Within r²SCAN, YbCuSb (space group No. 194) is found to have a bare intraband plasma frequency ħω_p of 2.02 eV, a minimum principal-axis bare plasma energy ħω_p,min of 1.02 eV, a position of the lowest plasmon resonance of 13.60 eV, a solar absorptance αs (opaque) of 56 %, a T_vis of a 10 nm film of 19 % and a hyperbolic window width of 0.00 eV.
Sc3Zr2Ag3 (space group Immm) was studied in r²SCAN (remark: metallic, and in good metals electrons carry most of the heat), where its Pugh's ratio B/G equals 3.03, its longitudinal sound velocity equals 4.41 km/s, its transverse acoustic velocity equals 2.11 km/s, its average speed of sound equals 2.37 km/s, its Debye temperature equals 257 K and its minimum lattice contribution to the thermal conductivity equals 0.63 W m⁻¹ K⁻¹.
Ba3Pd4Zn2In2 (space group No. 164) was studied in r²SCAN, where its resistivity × MFP, worst axis equals 42.6 ×10⁻¹⁶ Ω m².
Within r2SCAN+U+rVV10, Na3VBr6 (space group No. 5) is found to have a heat of formation of -1.5 eV atom⁻¹.
Within r²SCAN, Ba4SrAl5Sn (space group No. 187) is found to have a minimum Al–Al interatomic distance of 2.71 Å, a Ba–Al nearest-neighbor distance of 3.47 Å and a Sr–Sn nearest-neighbor distance of 3.47 Å.
Within r²SCAN, La3PdIn11 (space group P4/mmm) is found to have an ε1 at 633 nm of -17 and an absorptive part ε2 of the complex permittivity for 633 nm light of 26.
α-tristrontium phosphate (space group No. 166) was studied in GW (G₀W₀@r2SCAN), where its calculated bandgap energy equals 8.8 eV.
Within r2SCAN+rVV10, BaLaS2 (space group No. 166) is found to have a heat of formation of -2.4 eV atom⁻¹.